HSE06 with r2SCAN's spin-orbit shift predicts that PtTeSe on PtSe2 has a computed bandgap of the bottom layer of 1.741 eV and a computed bandgap of the top layer of 1.131 eV.
r2SCAN+rVV10 with HSE06 band edges predicts that MgSe(100) covered by GaSb(100) has an E_v(film) - E_v(substrate) of 1.91 eV and an E_c(film) - E_c(substrate) of -0.01 eV.